Computed values

Formula	Space group	System	Theory	Remark	Result
trigonal Cu2Al	P-3m1	(10-10) face, 14.2 Å film	DFT (LDA)	doubtful: the cells may differ in a second way, such as a distortion that only some of them made, so their differences needn't come from the stated change	work function φ 4.54 eV
monoclinic CuAgC8N6	Cm	-	HSE06+D3	-	theoretical band gap 4.33 eV
Au3Ag8	-	(100) thin film, about 9 Å thick ({510} on the underlying cubic axes), with Pd for the outermost Ag	DFT-PBEsol	-	electronic density of states near the Fermi level (within about 0.2 eV) 0.306 states/eV per atom
trigonal NaBaGaF6	P312	Cd substitutional on Na (Cd_Na), 1 in 6	r2SCAN+rVV10	-	total magnetic moment per cell 1 Bohr magnetons; maximum spin magnetic moment on a single atom 0.269 Bohr magnetons
monoclinic Hf2PdSi2	C2/m	-	DFT-PBEsol	-	electronic density of states near the Fermi level (within about 0.2 eV) 0.401 states/eV per atom; polycrystalline shear modulus in the Voigt-Reuss-Hill approximation 85.73 GPa; Hill-averaged Young's modulus 220.8 GPa; Poisson's ratio from the Hill-averaged bulk and shear moduli 0.288; speed of sound (longitudinal, polycrystalline) 5.215 km/s; isotropic aggregate VS 2.846 km/s
trigonal CoAg	P3m1	-	DFT-r2SCAN	-	magnetic moment per atom 0.93 μB/atom
orthorhombic WMo3CrC5	Amm2	Co substitutional on Cr (Co_Cr), 1 in 5	DFT-HSE06	-	energy of substitution 1.61 eV
Mg2Zn3SSe4	Imm2	Cu substituting for Mg (next to 4 Se), 1 in 10	DD-RSH-CAM	doubtful	theoretical largest energy gap near the Fermi level 3.399 eV
monoclinic Pt3TaTeSe7	Pm	ultrathin sheet, 1 layer	r2SCAN+D3(BJ)	-	cleavage energy Ecl 0.42 J/m2
tetragonal Hf2Co6B	P4/mmm	neutral Co-on-Hf antisite defect (Co_Hf), 36-atom cell	HISS	doubtful: the cells may be in different spin or electronic states, so their differences needn't come from the stated change	electronic density of states near the Fermi level (within about 0.4 eV) 0.238 states/eV per atom; near-EF spin polarization 30.59 %; total magnetic moment per cell 33.33 Bohr magnetons; maximum spin magnetic moment on a single atom 2.373 Bohr magnetons
orthorhombic SnGeSi10	Pmm2	In substitutional on Sn (In_Sn), 1 in 4	DFT-r2SCAN	doubtful	total magnetic moment per cell 0.259 Bohr magnetons; maximum spin magnetic moment on a single atom 0.028 Bohr magnetons
monoclinic In7NiSe8	Cm	middle pair	PBEsol+DMFT	-	highest long-lived on-site d-electron moment in the paramagnetic (PM) phase 0.163 Bohr magnetons; maximum instantaneous local moment of a d shell 0.992 Bohr magnetons